{"formula": "kesterite SnCu2MgSe4", "case": "shear strain of +4.5% between the [110] and [001] directions", "xc": "r²SCAN", "remark": "without LO-TO splitting", "highest-frequency Γ mode without LO–TO splitting [cm-1]": 286}
{"formula": "cubic ZrCa6Se8", "sg": "No. 225", "case": "under 2 GPa pressure", "xc": "PBEsol", "remark": "without LO-TO splitting", "highest-frequency Γ mode without LO–TO splitting [cm-1]": 273}
{"formula": "cubic Co2TiSi", "sg": "No. 225", "xc": "PBEsol", "remark": "without LO-TO splitting", "highest-frequency Γ mode without LO–TO splitting [cm-1]": 327}
{"formula": "antifluorite Rb2Te", "sg": "No. 225", "xc": "PBEsol", "remark": "without LO-TO splitting", "highest-frequency Γ mode without LO–TO splitting [cm-1]": 83}